DFT results

| formula | symmetry | method | result |
|---|---|---|---|
| Sr-Rh-Al compound SrRhAl2 | Cmcm, orthorhombic | DFT-r2SCAN | unscreened intraband plasma energy 4.43 eV; smallest principal value of unscreened ħω_p 2.48 eV; lowest plasmon energy 13.36 eV; plasmonic figure of merit −ε′/ε″ at 633 nm 0.73; solar absorptance of an opaque sample 40 %; T_lum (film thickness 10 nm) 49 % |
| Hf-Ti-Fe compound HfTi4Fe5 | P4/mmm, tetragonal | DFT-r2SCAN | unscreened intraband plasma energy 3.38 eV; smallest principal value of unscreened ħω_p 3.25 eV; lowest plasmon energy 10.39 eV; solar absorptance of an opaque sample 45 %; T_lum (film thickness 10 nm) 12 %; spectral width of the hyperbolic regime 0.00 eV |